formula & method & remark & log10 of the forward rate constant in s⁻¹ at 200 °C & log10 of the forward rate constant in s⁻¹ at 300 °C & log10 of the forward rate constant in s⁻¹ at 400 °C & 300 °C reverse rate constant per site at unit coverages, log10(k/s⁻¹) \\
\hline
Rh–CH$_{3}$C(O)CHC(CH$_{2}$)O bond cleavage in Rh(CH$_{3}$C(O)CHC(CH$_{2}$)O)(CO)$_{2}$*, yielding Rh(CO)$_{2}$* and CH$_{3}$C(O)CHC(CH$_{2}$)O*, on Rh(100) & harmonic transition-state theory on r2SCAN+rVV10//rev-vdW-DF2 & the same calculation in rev-vdW-DF2 missed its lab check on barriers & 8.5 & 9.3 & 9.9 & 8.4 \\